Calculated properties

Compound & Space group & Case & Theory & Remark & Result \\
\hline
the gas-phase ligand exchange Co(acac)2 + SiH(CH3)3 → CoH(acac) + Si(CH3)3(OC(CH3)(CHC(CH3)(O))) & - & acac: acetylacetonate & ωB97M-V//ωB97X-D3(BJ) & - & Eckart tunneling factor at the highest transition state (100 °C) 1; Eckart tunneling factor at the highest transition state (200 °C) 1; Eckart tunneling factor at the highest transition state (300 °C) 1; Eckart tunneling factor at the highest transition state (400 °C) 1 \\
aluminum diffusing along a symmetric Σ3 (112)[11̄0] tilt boundary in FCC rhodium & - & - & PBEsol & the same calculation in r2SCAN missed its lab check & migration barrier of the pair of substitutional Al and a vacancy on Rh sites (along [1-10]) 1.00 eV; migration barrier of the pair of substitutional Al and a vacancy on Rh sites (along [11-1]) 1.05 eV; migration barrier of the Al interstitial or interstitialcy (along [1-10]) 1.13 eV; migration barrier of the Al interstitial or interstitialcy (along [11-1]) 1.80 eV \\
oxygen vacancy near the interface between Al₂O₃ and As-terminated GaAs(001) & - & 4.0 Å into amorphous Al₂O₃ from interface 1, the upper As-terminated GaAs(001) face against Al₂O₃, site bonded to 3 Al & TASK & one site in one model; one charge is only metastable; not converged with the cell's size; the same calculation in HSE06 missed its lab check & transition level above valence band of GaAs (+1/0) -0.36 eV \\
the aqueous equilibrium [Ce(C3H2O4)(H2O)8]⁺ + C3H2O4²⁻ ⇌ [Ce(C3H2O4)2(H2O)4]⁻ + 4 H2O & - & ligand, in any protonation state: malonate & ωB97M-V/SMD//B3LYP-D4 with 12 explicit outer waters & this method missed its lab check; the method's mean absolute error on like measurements is 2.5 log units & log10 of the binding constant at 25 °C 4.5; standard Gibbs energy of reaction at 25 °C -25.7 kJ/mol \\
amorphous gallium-zinc oxide (1:5 Ga:Zn) & - & O atom (neighbours Ga at 1.86 Å (which has 3 O), Ga at 1.90 Å (4 O), Zn at 2.07 Å (5 O), Zn at 2.46 Å (5 O); 2.83 Å from the defect) at an O vacancy holding one H (charge 0; as H on metal; the missing O was bonded to 1 Ga and 2 Zn; nearest metals Zn at 1.6 Å, Ga at 1.9 Å, Zn at 1.9 Å, Zn at 3.1 Å and Zn at 3.5 Å) & LAK on r²SCAN geometries & not checked against measurements; a learned potential made the glass; it may ionize in a larger cell; this form is never the stable one in HSE06 & isotropic ¹⁷O hyperfine coupling -67.3 MHz; principal ¹⁷O hyperfine value (smallest in size) -54.7 MHz; principal ¹⁷O hyperfine value (middle in size) -54.7 MHz; principal ¹⁷O hyperfine value (largest in size) -92.5 MHz \\
the gas-phase silylation MoF5 + SiHCl3 → Mo(SiCl3)F4 + HF & - & - & transition-state theory with Eckart tunneling on ωB97M-V//ωB97X-D3(BJ) (ωB97X-V for some structures) & not checked against measurements & log10 of the reaction probability per collision (100 °C, high-pressure limit) -27.3; log10 of the reaction probability per collision (200 °C, high-pressure limit) -22.8; log10 of the reaction probability per collision (300 °C, high-pressure limit) -19.9; log10 of the reaction probability per collision (400 °C, high-pressure limit) -17.8 \\
cubic Cu & Fm3̄m, No. 225 & Co-H pair (Co on Cu's site and interstitial H), 108-site supercell, pair separation 1.63 Å, 3 common host neighbors, H coordinated by 3 Cu & RPBE on rescaled r²SCAN geometries & not checked against measurements; the functionals find different magnetic states & binding energy (positive if they attract) 0.069 eV \\
amorphous In-Ga-Zn-O (In:Ga:Zn = 3:2:1) & - & Ga atom (neighbours O at 1.84, 1.87, 1.87 and 1.89 Å; nearest metal Ga at 3.15 Å; 1.72 Å from the defect) at an O vacancy (charge +2; the missing O was bonded to 1 In and 2 Ga; nearest metals Ga at 1.7 Å, In at 2.4 Å, Ga at 2.9 Å, Ga at 3.0 Å and In at 3.4 Å) & HSE06 on r²SCAN geometries & such values missed their lab check; a learned potential made the glass; includes a lasting rearrangement of the glass; the sign means little, as η is near 1 & quadrupole coupling C_Q of ⁷¹Ga -9.7 MHz; field-gradient asymmetry η 0.90 \\
one Xe atom on free-standing monolayer h-BN with a 13-atom hole (the three rings about one B) whose 9 rim atoms each carry one H & - & saddle-point configuration for penetration & r²SCAN+rVV10 & - & distance from the sheet's mid-plane 0.01 Å; lateral distance from the defect's centre 0.01 Å; Bader charge of Xe 0.03 e; shortest distance from the guest Xe to the sheet's H 2.94 Å; widening of the opening (mean in-plane move of the nearest atoms away from the guest) 0.01 Å; largest displacement of an atom of the sheet 0.19 Å \\
4H-SiC & P6₃mc, No. 186 & Nb substitutional on Si, 4H polytype, charge 0, spin 1/2, on the quasi-cubic site of Si, about C1 symmetry, nucleus: Si with 4 C at 1.85 to 1.89 Å, 3.16 Å from the atom with the most spin & PBEsol on HSE06 geometries & not fully relaxed; the isotropic part lacks core polarization & isotropic ²⁹Si hyperfine coupling a -59.4 MHz; axial ²⁹Si hyperfine coupling b (A∥ = a + 2b) -2.32 MHz \\
gas-phase silylation TaH3Cp2 + SiH4 → TaH2(SiH3)Cp2 + H2 & - & - & ωB97X-D3(BJ) & - & Ta-H distance (reacting bond in the first reactant) 1.77 Å; Ta-H Mayer bond order (reacting bond in the first reactant) 0.92; Hirshfeld charge on the Ta in the first reactant 0.25 e; H-Si distance (reacting bond in the second reactant) 1.48 Å; H-Si Mayer bond order (reacting bond in the second reactant) 0.96 \\
planar-constrained hexagonal h-GaN with 4.17% of the cations replaced by Be and 4.17% by Hf & - & fully relaxed, single Ga₄₄Be₂Hf₂N₄₈ SQS & HSE06 on r²SCAN+rVV10 geometries & not checked against measurements & energy relative to the wurtzite phase 430.2 meV per formula unit \\
AlN(0001) surface with three F atoms per four surface Al atoms & - & C atom (bonded to 3 H and Si; one of 2 alike) of intact adsorbed SiMe3(NMe2), at a coverage of 1.00/nm² & r²SCAN ΔSCF on r²SCAN+rVV10 geometries & its lab check passed, but had no case like this; the slab has an unscreened polarization field; the slab's own field lowers the top's lines by roughly 0.55 eV against the substrate's; a bond of the surface opens & core-level C 1s binding energy (from the vacuum level of the adsorbate-free surface, calibrated to one measured line) 289.67 eV \\
AlAs (F-43m) at a substitutional C doping level of 3.4×10²⁰ cm⁻³ (As-site dopant fraction x = 1.56%) & - & host at its undoped r2SCAN lattice constants, with an ordered array of neutral impurities & r2SCAN & the same calculation in HSE06 missed its lab check & change from spin-orbit coupling in the optical effective mass (undoped host with as many holes in rigid bands) 24 % \\
interstitial H near the interface of amorphous SiO2 on monolayer MoS2 & - & 0.4 Å into the monolayer MoS2 from interface 2, bonded to 1 O at charge +1, bonded to 1 S at charge -1 & TASK & one site in one model; a metastable level in HSE06; the same calculation in HSE06 missed its lab check & transition level above valence band of monolayer MoS2 (0/-1) 1.75 eV \\
rock-salt MgO & - & complex of a Ga substitutional on Mg and a B substitutional on Mg, charge +1, spin 1/2, about Cs symmetry, nucleus: Ga with 6 O at 1.96 to 2.13 Å, part of the defect, 3.47 Å from the atom with the most spin & r²SCAN on HSE06 geometries & this charge is never the stable one & quadrupole coupling eQVzz/h of ⁶⁹Ga -9.12 MHz; net spin on the atom (in its Voronoi cell) 0.000 electrons \\
baddeleyite-type HfO₂ & - & Pb substitutional on Hf, charge -1, spin 1/2, about C1 symmetry, nucleus: O with 2 Hf at 1.99 to 2.08 Å and 1 Pb at 2.18 Å, 2.18 Å from the atom with the most spin & HSE06 & this charge is never the stable one & isotropic ¹⁷O hyperfine coupling a -65.0 MHz; axial ¹⁷O hyperfine coupling b (A∥ = a + 2b) -15.4 MHz; quadrupole coupling eQVzz/h of ¹⁷O -2.65 MHz; field-gradient asymmetry η 0.53; net spin on the atom (in its Voronoi cell) 0.094 electrons; net s spin on the atom (in its PAW sphere) 0.008 electrons \\
amorphous Ga-Zn oxide (Ga:Zn = 2:1) & - & O atom (bonded to 3 Ga; 2.57 Å from the defect) at an O vacancy with one H 3.6 Å away (charge -1; as H on metal; the missing O was bonded to 2 Ga and 1 Zn; the metals nearest to the vacant site are Ga at 1.5 Å, Ga at 1.6 Å, Zn at 2.1 Å, Ga at 3.2 Å and Ga at 3.2 Å) & HSE06 on r²SCAN geometries & such values missed their lab check; a learned potential made the glass; metals trap two of the electrons; includes a lasting rearrangement of the glass & quadrupole coupling C_Q of ¹⁷O 5.29 MHz \\
amorphous In-Zn oxide (In:Zn = 1:5) & - & In atom (bonded to 5 O at 2.09 to 2.41 Å), defect-free, quenched sample 6 & HSE06 on r²SCAN geometries & such values missed their lab check, which had only other elements; a learned potential made the glass & quadrupole coupling C_Q of ¹¹⁵In 196 MHz \\
perovskite (CaTiO₃)_8 containing 1 substitutional Cd at Ca positions & - & σ = 0, Pm, pseudocubic axes sorted a ≤ b ≤ c & r²SCAN+rVV10 & this method missed its lab check; the perovskite cell's tilts and polarity may come from its cation order; the cell is polar, so this may be a frozen ferroelectric's response & soft-mode frequency along a 80 cm-1; soft-mode frequency along b 95 cm-1; soft-mode frequency along c 74 cm-1; soft-mode share of the ionic permittivity along a 0.11; soft-mode share of the ionic permittivity along b 0.57; soft-mode share of the ionic permittivity along c 0.11 \\
H-terminated Si(001)-(2×1) under +3.0% biaxial strain & - & neutral N atom on Si's site, surface cell area 2.51 nm² & RPBE//r²SCAN+rVV10 & r2SCAN+rVV10 missed its lab check; includes a rearrangement of the surface & segregation energy from the ninth atomic layer to the top atomic layer (negative if favourable) -0.96 eV; segregation energy from the ninth atomic layer to the third atomic layer (under a dimer row) (negative if favourable) -0.53 eV; segregation energy from the ninth atomic layer to the fourth atomic layer (between the dimer rows) (negative if favourable) 0.19 eV; segregation energy from the ninth atomic layer to the fourth atomic layer (under a dimer row) (negative if favourable) -0.26 eV \\
beta-Ga₂O₃ & C2/m, No. 12 & complex of a Zn substitutional on Ga and a N substitutional on O, most favourable atomic arrangement for each defect charge & HSE06 & the pair may not be bound; the supercell may bias an open shell's anisotropy; its two charges lie on unlike sites or axes; not checked against measurements & transition level above the valence band top at a hydrostatic volume change of -1.5% (0/-1) 2.198 eV; transition level above the valence band top at a hydrostatic volume change of +1.5% (0/-1) 2.193 eV; transition level above the valence band top at -2% biaxial strain in the (001) plane (0/-1) 1.995 eV; transition level above the valence band top at +2% biaxial strain in the (001) plane (0/-1) 2.253 eV; transition level above the valence band top at -1% strain under uniaxial stress along [100] (0/-1) 2.108 eV; transition level above the valence band top at +1% strain under uniaxial stress along [100] (0/-1) 2.277 eV \\
zincite (ZnO) & - & complex of a Na substitutional on Zn and a Li substitutional on Zn, most favourable atomic arrangement for each defect charge & HSE06 & the pair may not be bound; not checked against measurements & change in formation energy at a hydrostatic volume change of -1.5% (charge -2, Fermi level at the valence band top) 23 meV; change in formation energy at a hydrostatic volume change of +1.5% (charge -2, Fermi level at the valence band top) -36 meV; change in formation energy at -2% biaxial strain in the (001) plane (charge -2, Fermi level at the valence band top) 8 meV; change in formation energy at +2% biaxial strain in the (001) plane (charge -2, Fermi level at the valence band top) -86 meV; change in formation energy at -1% strain under uniaxial stress along [100] in the most favourable orientation (charge -2, Fermi level at the valence band top) -30 meV; change in formation energy at +1% strain under uniaxial stress along [100] in the most favourable orientation (charge -2, Fermi level at the valence band top) -41 meV \\
monoclinic Al₇BN₈ & Cm, No. 8 & Mn interstitial defect, ordered alloy & DD-RSH-CAM & - & distance from the Mn atom to its nearest neighbour, N (charge +3) 1.98 Å; distance from the Mn atom to its nearest neighbour, N (charge +2) 1.93 Å; distance from the Mn atom to its nearest neighbour, N (charge +1) 1.94 Å; distance from the Mn atom to its nearest neighbour, B (charge -1) 1.78 Å; distance from the Mn atom to its nearest neighbour, B (charge -3) 1.88 Å \\